Calculated properties

[r2SCAN] Ti5Ge3 in contact with 3C-SiC(001): interface energy = 2.04 J/m²
[r2SCAN] dimolybdenum nitride in contact with β-Ga2O3(100): interface energy = 0.29 J/m²